First-principles data

compound  space group  expt.  theory  remark  E_f [eV atom⁻¹]
In2 Ni2 Te1  P-6m2, #187  -  PET-OMat-S (machine-learned potential)  -  0.02
Al3 As2 Cu1 Se2  P-4m2, #115  -  MACE-MPA-0 (machine-learned potential)  -  -0.54
Ag1 Lu1 O1  P4/nmm, #129  -  MACE-MPA-0 (machine-learned potential)  -  -2.19
Al1 As1 B2 P2  Imm2, #44  -  SevenNet-0 (machine-learned potential)  -  -0.23
α-cristobalite SiO2  P41212, #92  formation enthalpy -3.1331 eV/atom (α-cristobalite, 298 K)  PBEsol  -  -2.88
Pb2AlTaO6  Pmm2  -  SevenNet-0 (machine-learned potential)  -  -2.23
C3 V1 Zr2  P4/mmm, #123  -  OFR2  doubtful: it includes the strain energy of another functional's geometry  -0.74
Co2 In1 Ta1  Fm-3m, #225  -  r²SCAN  -  -0.16